Calculated properties

* hexagonal boron nitride, oxygen–oxygen complex (O_N–O_N), at the measured lattice, charge -1, C1 symmetry, atom: the defect's O with the longer distance to its nearest B, with 2 B as neighbours: r2SCAN ∠(B–O–B) 101 °